{"formula": "thermal ALD cycle TiI4 → purge → (CH3)2NNH2 → purge for TiN on the N/Ti-terminated (100) surface of TiN", "case": "doses: 10 Pa for 2 s then 100 Pa for 10 s, with 5 s purges", "xc": "a mean-field microkinetic model on optB88-vdW//rev-vdW-DF2 (worse than guessing on published processes)", "remark": "this model missed its lab check; the model lacks some of a nitride's states, so a lack of growth may be false; self-limited growth", "net N growth per cycle (400 °C) [atoms/nm²]": 0.33, "net Ti growth per cycle (400 °C) [atoms/nm²]": 0.33}